Simulation summary

According to r2SCAN meta-GGA, the (11-20) surface of Ti6Si2B [P-62m] has a surface energy of 2.40 J/m2.

According to r2SCAN meta-GGA, the (01-12) facet of Co15Fe2La2 [R-3m] has a surface energy of 1.94 J/m2.

At the r2SCAN meta-GGA level, the (011) facet of AgBr2Se6 [P-1] shows a surface energy of 0.09 J/m2.

According to r2SCAN meta-GGA, the (11-20) facet of KSbZn [P6_3/mmc] has a surface energy of 0.47 J/m2.

According to r2SCAN meta-GGA, the (001) facet of Cu4Te4Ti [I-42m] has a surface energy of 0.47 J/m2.

At the r2SCAN meta-GGA level, the (0001) facet of Bi8S3 [R-3m] shows a surface energy of 0.12 J/m2.

At the r2SCAN meta-GGA level, the (114) facet of AlNi12Pt3 [P4/mmm] shows a surface energy of 1.91 J/m2.

According to r2SCAN meta-GGA, the (10-1) facet of Ni3Sn4 [C2/m] (spin polarisation off) has a surface energy of 1.02 J/m2.

At the r2SCAN+rVV10 level, the (010) facet of Bi3In3La2 [Pmmm] shows a surface energy of 0.70 J/m2.

At the r2SCAN meta-GGA level, the (170) facet of Cd2RhTh [Cmcm] shows a surface energy of 1.22 J/m2.

According to r2SCAN+rVV10, the (10-1) facet of BeP2 [C2/c] has a surface energy of 1.26 J/m2.

At the r2SCAN meta-GGA level, the (111) facet of ScSrTe4Y [P2/m] shows a surface energy of 0.32 J/m2.